Computed values

Formula  System  Theory  Remark  Result
gas-phase reaction Hf(CH3O)3Cp + SiH3NHSiH3 → Hf(N(SiH3)2)(CH3O)3 + CpH  second reactant: a molecular model of an imide bridge; surface modeled: silicon nitride  ωB97M-V//ωB97X-D3(BJ)  not checked against measurements  enthalpy change of the reaction at 298 K 49.3 kJ mol⁻¹; Gibbs free energy of reaction at 100 °C and 1 bar 48.3 kJ mol⁻¹; Gibbs free energy of reaction at 200 °C and 1 bar 48.6 kJ mol⁻¹; Gibbs free energy of reaction at 300 °C and 1 bar 49.0 kJ mol⁻¹; Gibbs free energy of reaction at 400 °C and 1 bar 49.5 kJ mol⁻¹
homogeneous gas-phase protolytic reaction between TaF5 and HI producing TaF4I and HF  -  PW6B95-D3(BJ)//ωB97X-D3(BJ)  the same calculation in ωB97M-V missed its lab check on transition metals' reaction enthalpies  enthalpy change of the reaction at 298 K 43.9 kJ mol⁻¹
gas-phase reaction MoF6 → MoF5 + F  -  r²SCAN-D4//PBE0-D3(BJ)  -  reaction enthalpy Δ_rH at T = 298 K 406.8 kJ mol⁻¹
gas-phase oxidative addition of Si2H6 to Pt(CH2CHCH2)2 to form Pt(CH2CHCH2)2(SiH3)2  -  PBE0-D3(BJ)//ωB97X-D3(BJ)  the same calculation in ωB97M-V missed its lab check on transition metals' reaction enthalpies  enthalpy change of the reaction at 298 K -72.6 kJ mol⁻¹
gas-phase oxidative addition of N2H4 to RhCl(CO) to form Rh(NH2)2Cl(CO)  -  ωB97M-V//ωB97X-D3(BJ)  this method missed its lab check on transition metals' reaction enthalpies  enthalpy change of the reaction at 298 K -149.5 kJ mol⁻¹; Gibbs free energy of reaction at 100 °C and 1 bar -86.2 kJ mol⁻¹; Gibbs free energy of reaction at 200 °C and 1 bar -69.7 kJ mol⁻¹; Gibbs free energy of reaction at 300 °C and 1 bar -53.4 kJ mol⁻¹; Gibbs free energy of reaction at 400 °C and 1 bar -37.5 kJ mol⁻¹
the gas-phase reaction Ir(hfac)(CO)2 → Ir(CO)2 + hfac  hfac: hexafluoroacetylacetonate  PBE0-D3(BJ)  not checked against measurements; spin-orbit coupling is treated only roughly  reaction enthalpy Δ_rH at T = 298 K 449.9 kJ mol⁻¹; entropy of reaction at 298 K and 1 bar 215 J/(mol K)
the gas-phase reaction Co(MeCp)(C2H4)2 + NH3 → Co(NH2)(C2H4)2 + MeCpH  -  ωB97M(2)//PBE0-D3(BJ)  not checked against measurements; far from the other functionals  reaction enthalpy ΔH_r at T = 298 K 312.9 kJ mol⁻¹
gas-phase protolysis Si(CH3)3(N(CH3)2) + HCOOH → Si(CH3)3(OCHO) + HN(CH3)2  -  PBE0-D3(BJ)//ωB97X-D3(BJ)  -  enthalpy change of the reaction at 298 K -47.4 kJ mol⁻¹
gas-phase reaction Al(CH3CH(CH2)CH3)2(CH2CHCH2) → Al(CH3CH(CH2)CH3)(CH2CHCH2)(CH3CHCH2) + CH3  -  ωB97M(2)//PBE0-D3(BJ)  not checked against measurements  reaction enthalpy Δ_rH at T = 298 K 331.1 kJ mol⁻¹
gas-phase reaction InH2(iBu) → InH3 + Me2C=CH2  -  ωB97M(2)//PBE0-D3(BJ)  not checked against measurements  reaction enthalpy ΔH_r at T = 298 K 86.6 kJ mol⁻¹
gas-phase reaction Zr(MeCp)2Me(OMe) + HF → Zr(MeCp)2MeF + MeOH  -  ωB97M(2)//PBE0-D3(BJ)  not checked against measurements  reaction enthalpy ΔH_r at T = 298 K -46.8 kJ mol⁻¹
gas-phase reaction RuF5 + NH3 → RuF4(NH2) + HF  -  PBE0-D3(BJ)  not checked against measurements  reaction enthalpy ΔH_r at T = 298 K -79.1 kJ mol⁻¹; entropy of reaction at 298 K and 1 bar -18 J/(mol K)
the gas-phase reaction AlMe2(iBu) → AlHMe2 + Me2C=CH2  -  PBE0-D3(BJ)  not checked against measurements  reaction enthalpy ΔH_r at T = 298 K 112.6 kJ mol⁻¹; entropy of reaction at 298 K and 1 bar 158 J/(mol K)
gas-phase reaction Ni(tmeda)Cl2 → Ni(tmeda)Cl + Cl  tmeda: tetramethylethylenediamine  RPBE//PBE0-D3(BJ)  not checked against measurements  reaction enthalpy Δ_rH at T = 298 K 286.6 kJ mol⁻¹
the gas-phase reaction Bi(OEt)3 + NH3 → Bi(NH2)(OEt)2 + EtOH  -  PBE0-D3(BJ)  not checked against measurements  reaction enthalpy ΔH_r at T = 298 K 32.5 kJ mol⁻¹; entropy of reaction at 298 K and 1 bar 27 J/(mol K)
SiBr4 + BH3 → SiHBr3 + BH2Br (gas-phase ligand exchange)  -  r²SCAN-D4//ωB97X-D3(BJ)  not checked against measurements  enthalpy change of the reaction at 298 K -13.1 kJ mol⁻¹
gas-phase reaction Ge(nPr)4 → GeH(nPr)3 + propene  -  PBE0-D3(BJ)  not checked against measurements  reaction enthalpy ΔH_r at T = 298 K 116.7 kJ mol⁻¹; entropy of reaction at 298 K and 1 bar 189 J/(mol K)
gas-phase reaction RhCl(PF3)2 → RhCl(PF3) + PF3  -  r²SCAN+rVV10//PBE0-D3(BJ)  not checked against measurements; spin-orbit coupling is treated only roughly; a ground state's spin is unsure  reaction enthalpy Δ_rH at T = 298 K 229.9 kJ mol⁻¹
insertion B(CH3)3(g) + SiH2(g) → CH3B(CH3)SiH2CH3(g)  -  r²SCAN-D4//ωB97X-D3(BJ)  -  enthalpy change of the reaction at 298 K -216.0 kJ mol⁻¹
the gas-phase ligand exchange TaBr5 + AlH(CH3)2 → TaHBr4 + Al(CH3)2Br  -  r²SCAN-D4//ωB97X-D3(BJ)  not checked against measurements  enthalpy change of the reaction at 298 K -55.8 kJ mol⁻¹
gas-phase reaction GeMe3(iBu) → GeHMe3 + Me2C=CH2  -  CCSD(T)//PBE0-D3(BJ)  not checked against measurements  reaction enthalpy ΔH_r at T = 298 K 96.8 kJ mol⁻¹
gas-phase reaction InBr3 + H2O → InBr2(OH) + HBr  -  ωB97M(2)//PBE0-D3(BJ)  not checked against measurements  reaction enthalpy ΔH_r at T = 298 K 97.8 kJ mol⁻¹
IrF6 + BCl3 → IrClF5 + BCl2F (gas-phase ligand exchange)  -  PBE0-D3(BJ)//ωB97X-D3(BJ)  not checked against measurements; strong spin-orbit coupling is left out  enthalpy change of the reaction at 298 K -95.2 kJ mol⁻¹
gas-phase reaction BiH2(OiPr) → BiH + iPrOH  -  ωB97M-V//PBE0-D3(BJ)  not checked against measurements; spin-orbit coupling is treated only roughly  reaction enthalpy ΔH_r at T = 298 K -1.7 kJ mol⁻¹; Gibbs free energy of reaction at 298 K and 1 bar -43 kJ mol⁻¹; Gibbs free energy of reaction at 500 K and 1 bar -72 kJ mol⁻¹; Gibbs free energy of reaction at 700 K and 1 bar -101 kJ mol⁻¹